Simulation summary

We ran r2SCAN meta-GGA on an N vacancy near the interface of Al2O3 on GaN(0001) (3.5 Å into the GaN from interface 2, the N face, (000-1), of GaN against Al2O3, at a site bonded to 4 Ga, Fermi level at the VBM of GaN, against N2 molecules) (remark: one site in one model; not checked against measurements) and found that its E$_{f}$ (q = +2) is 1.58 eV, its E$_{f}$ (q = +1) is 1.63 eV, its E$_{f}$ (q = 0) is 4.05 eV and its E$_{f}$ (q = -1) is 6.54 eV.
When the reaction SiH3Me → SiH2Me* + H* (opening one of the surface's Si-Si bonds; SiH3Me = methylsilane) on dimerized Si(100)-(2×1) surface saturated with one H atom per dimer atom (1.18 nm² periodic slab, gas held at 10 Pa) is calculated with transition-state theory on optB88-vdW//r2SCAN+rVV10 (remark: r2SCAN+rVV10 missed its lab check on sticking probabilities), the activation energy for reaction out of the adsorbed state from the Arrhenius equation at 250 °C is 2.14 eV, the log10 of the rate constant from the adsorbed state in s⁻¹ at 250 °C is -7.6, the log10 of the back-reaction rate constant in s⁻¹ at 250 °C is -7.4 and the log10 of the reaction probability per surface collision at 250 °C is -20.5.
We ran HSE06 on r2SCAN geometries on a Ga atom (bonded to 4 O; to 5 O without the defect; 2.49 Å from the defect) at an O vacancy (charge 0; the missing O was bonded to 2 In, 1 Ga and 1 Zn; nearest metals Zn at 1.5 Å, In at 1.9 Å, Ga at 2.5 Å, In at 2.6 Å and Zn at 3.1 Å) in amorphous In-Ga-Zn oxide (In:Ga:Zn = 2:1:2) (remark: such values missed their lab check; a learned potential made the glass) and found that its C_Q (e²qQ/h) of ⁷¹Ga is -26.6 MHz.
When adsorbed SiClF$_{2}$ on Si-terminated TaSi$_{2}$(10$\bar{1}$2) is calculated with rev-vdW-DF2, the adsorbate net charge from Bader charge analysis is -0.43 e, the work function change upon adsorption at one adsorbate per 1.53 nm² is 0.58 eV and the highest harmonic wavenumber of the adsorbate is 831 1/cm.
We ran RPBE//rev-vdW-DF2 on Al(N(CH3)2)Cl2 adsorbed on Al-terminated Al3Ta(110) (remark: the same calculation in rev-vdW-DF2 missed its lab check) and found that its adsorption energy ΔE$_{ads}$ (exothermic negative) is -1.52 eV and its E$_{form}$ (ref. Al(s), CH$_{4}$(g), NH$_{3}$(g), HCl(g), H$_{2}$(g)) is -1.50 eV.
We ran CCSD(T)//ωB97X-D3(BJ) on dissociative electron ionisation of an isolated ZrHCl$_{3}$ molecule into ZrHCl$_{2}$⁺, atomic chlorine and 2 outgoing electrons (remark: not checked against measurements) and found that its reaction threshold energy from thermochemistry at 0 K is 12.75 eV.
We ran transition-state theory on HSE06-D3(BJ)//r2SCAN+rVV10 on the reaction O-[C4H12NSi]* + Mo(NtBu)2(NMe2)2 → O-Mo(NtBu)2(NMe2)* + [C4H12NSi]NMe2 (Mo(NtBu)2(NMe2)2 = bis(tert-butylimido)bis(dimethylamido)molybdenum) at a full inhibitor layer of bis(dimethylamino)dimethylsilane (bound by SiMe2(NMe2)2 + H* → SiC4H12N* + C2H7N; 2.1 per nm²), less one molecule per cell, on a-SiO$_{2}$ with a surface OH coverage of 4.1 per nm² (1.45 nm² periodic slab, gas held at 10 Pa) (remark: not checked against measurements; one patch of a glass that a learned potential made; the reference layer relaxed to a lower form; the slab has a lower form; with estimated vibrations) and found that its log10 of the net rate per site in s⁻¹ at 150 °C, ignoring competing reactions is -18.4, its log10 of the net rate per site in s⁻¹ at 250 °C, ignoring competing reactions is -16.4 and its log10 of the net rate per site in s⁻¹ at 350 °C, ignoring competing reactions is -15.1.
When the reaction O-[C6H11]* + HfCp(NMe2)3 → O-Hf(C5H5)(NMe2)2* + [C6H11]NMe2 (HfCp(NMe2)3 = (cyclopentadienyl)tris(dimethylamido)hafnium) at a full inhibitor layer of 3-hexyne (bound by hexyne + H* → C6H11*; 2.5 per nm²) on amorphous HfO2 with 6.7 OH per nm² (1.19 nm² cell, gas at 10 Pa) is calculated with transition-state theory on r2SCAN+rVV10 (remark: not checked against measurements; a higher saddle may lie on the way; an unconfirmed saddle; one patch of a glass that a learned potential made; with estimated vibrations), the base-10 logarithm of the Arrhenius A factor for reaction from the adsorbed precursor state in s⁻¹ at 250 °C is 8.1 and the log10 of the rate constant from the adsorbed state in s⁻¹ at 250 °C is -13.8.
We ran rev-vdW-DF2 on CO* on C-precovered Rh(111), 4.0 C nm⁻² (simulation cell of 1.01 nm² in the surface plane) and found that its adsorbate net charge from Bader charge analysis is -0.08 e, its adsorption-induced work function change is 0.09 eV and its highest harmonic wavenumber of the adsorbate is 2009 1/cm.
We ran r2SCAN+rVV10//rev-vdW-DF2 on the elementary step *BN → *B + *N on Ru(10$\bar{1}$5) (remark: not checked against measurements) and found that its energy of reaction with all species adsorbed separately is -0.01 eV.
When PtSi(011) (Si termination, axes b < a < c) with a PF$_{3}$ adlayer (simulation cell of 1.58 nm² in the surface plane) is calculated with rev-vdW-DF2 (remark: lies above a mixture of thinner and denser layers in rev-vdW-DF2), the WF at 3.2 per nm² is 4.82 eV, the average net Bader charge on each adsorbate at 3.2 nm^-2 is -0.09 e, the WF at 3.8 per nm² is 5.01 eV, the average net Bader charge on each adsorbate at 3.8 nm^-2 is -0.11 e, the WF at 4.4 per nm² is 4.98 eV and the average net Bader charge on each adsorbate at 4.4 nm^-2 is -0.08 e.
We ran r2SCAN+rVV10 on rock salt-type GaN:Zn,Si (16.7% Zn, 16.7% Si, relative to all cations) (0 GPa, Ga$_{32}$Zn$_{8}$Si$_{8}$N$_{48}$ quasirandom supercell, single configuration) and found that its Q$_{Bader}$(Ga), mean is 1.75 e, its Q$_{Bader}$(Si), mean is 3.11 e, its Q$_{Bader}$(Zn), mean is 1.22 e and its Q$_{Bader}$(N), mean is -1.89 e.
When the gas-phase reaction C6H5NH2 + SiCl(OSiH3)3 → HCl + Si(OSiH3)3(NHC6H5) (second reactant: a molecular model of a chloride; surface modeled: silica) is calculated with PBE0-D3(BJ)//ωB97X-D3(BJ) (remark: not checked against measurements), the relative enthalpy ΔH of the singlet TS in step 1 of 2 at 298 K (separated reactants as zero) is 34.6 kJ mol⁻¹.
When the reactant complex of the gas-phase ligand exchange TaI5 + SiH3N(CH3)2 → Ta(N(CH3)2)I4 + SiH3I (singlet) is calculated with ωB97X-D3(BJ), the Ta–I separation for the bond that undergoes scission in the reaction is 2.68 angstrom, the MBO of the Ta–I bond that breaks in the reaction is 1.17, the Si–N separation for the bond that undergoes scission in the reaction is 1.81 angstrom, the MBO of the Si–N bond that breaks in the reaction is 0.86, the separation of the tantalum and nitrogen atoms between which the reaction forms a bond is 2.49 angstrom and the Mayer bond order of the Ta–N bond formed in the reaction is 0.33.
When the reaction cyclo[CH2CH2CH2CHCHCH]* → chd* + H* on Si-terminated TiSi(210) (axes b < c < a) (chd: 1,3-cyclohexadiene) is calculated with harmonic transition-state theory on optB88-vdW//rev-vdW-DF2 (remark: the same calculation in rev-vdW-DF2 missed its lab check on barriers), the 200 °C forward rate constant, log10(k/s⁻¹) is 4.4, the 300 °C forward rate constant, log10(k/s⁻¹) is 5.8, the 400 °C forward rate constant, log10(k/s⁻¹) is 6.8 and the 300 °C reverse rate constant per site at unit coverages, log10(k/s⁻¹) is 7.6.
When Th-doped Σ7 (321)[$\bar{1}$11] symmetric tilt grain boundary in fcc Ir (replacing the most tightly squeezed iridium atom, one solute atom for every 0.83 nm²) is calculated with r2SCAN meta-GGA (remark: this method missed its lab check), the ΔE$_{seg}$ (bulk Ir substitutional reference, negative = exothermic segregation) is -0.01 eV.